First-principles data

At the DFT-r2SCAN level, orthorhombic platinum palladium silicide (PtPdSi₂) [Pmn2₁, #31] (-3% [010] uniaxial strain) shows a N(E) within ~0.2 eV of EF of 0.225 states/eV per atom, a strain energy of 10.07 meV/atom and a uniaxial stress (+ tensile, − compressive) of -7.175 GPa.
At the DFT-PBEsol level, orthorhombic niobium tungsten silicide (NbW₃Si₄) [Pmm2, #25] shows a N(E) within ~0.2 eV of EF of 0.413 states/eV per atom.
According to DFT (LDA), trigonal copper zinc oxide (CuZnO₂) [P3m1, #156] has a N(E) within ~0.2 eV of EF of 0.609 states/eV per atom and a Fermi-surface average of vF of 2.345 10⁵ m/s.
According to DFT-PBEsol, tetragonal CrTiCN [P4/mmm, #123] (-1% [100] uniaxial strain) (remark: not the ground state) has a N(E) within ~0.2 eV of EF of 0.639 states/eV per atom, a Fermi-surface average of vF of 3.330 10⁵ m/s, a DOS spin polarization near EF of 46.65 % and a largest local spin magnetic moment μ_spin of 1.592 μB.
At the DFT-PBE level, cubic intermetallic TiWCo₄ [F-43m, #216] shows a N(E) within ~0.2 eV of EF of 1.570 states/eV per atom, a DOS spin polarization near EF of -11.36 % and a largest local spin magnetic moment μ_spin of 0.306 μB.
According to DFT-r2SCAN, monoclinic cesium indium copper oxide (Cs₂InCuO₂) [C2/m, #12] (lattice parameters set to Cs₂AgCuO₂ values) has a N(E) within ~0.2 eV of EF of 0.233 states/eV per atom.
According to BLYP, a sheet of TiOCl has a N(E) within ~0.2 eV of EF of 0.644 states/eV per atom.
At the DFT-PBE level, A15 V3Ga [Pm-3n] (+5.4% shear strain between [001] and [110]) shows a N(E) within ~0.2 eV of EF of 1.712 states/eV per atom, a largest local spin magnetic moment μ_spin of 0.000 μB, a strain energy of 1.624 meV/atom and a shearing stress (τ) of 0.910 GPa.
According to optB88-vdW, tetragonal Ni₃IrGe₂Si₂ [I4mm, #107] (-1% [110] uniaxial strain) has a N(E) within ~0.2 eV of EF of 0.229 states/eV per atom.
At the optB88-vdW level, tetragonal intermetallic CaZnSn₂ [P4/mmm, #123] shows a N(E) within ~0.2 eV of EF of 0.452 states/eV per atom.
According to LDA (VWN), trigonal intermetallic Fe₂Pd [P-3m1, #164] (lattice parameters set to Fe₂Ni values) has a N(E) within ~0.2 eV of EF of 1.451 states/eV per atom, a Fermi-surface average of vF of 3.221 10⁵ m/s and a largest local spin magnetic moment μ_spin of 0.000 μB.
According to DFT-PBEsol, a free-standing 2D crystal of ZrSnSe₂Te₂ (-3% in-plane biaxial strain) has a N(E) within ~0.2 eV of EF of 0.259 states/eV per atom, a strain energy of 17.36 meV/atom and an average in-plane stress σ2D (+ tensile, − compressive) of -2.167 N/m.